When Ga<sub>5</sub>AlP<sub>5</sub>As in Cm (1.5 GPa) is calculated with DFT (LDA) (remark: doubtful), the mean electron mass is 0.24 m_e.